Computed values

organosilicate glass (SiCOH) in porous form (methyl:Si = 2:3, cell formula Si₂₇C₁₈O₄₅H₅₄), one CO2 molecule, at one cell's bottleneck, centred 2.25 Å from the nearest atom of the undisturbed glass, closest contact O to H 2.63 Å by r²SCAN on r²SCAN+rVV10 geometries (remark: not checked against measurements; the glass is a bond-switching model; the gas only turns or shifts at the saddle; the top is approximate, as no saddle converged) -> percolation barrier for permeation through the glass, measured from the free gas -0.04 eV, migration energy Em (deepest site to the peak of the lowest-barrier path across the glass) 0.19 eV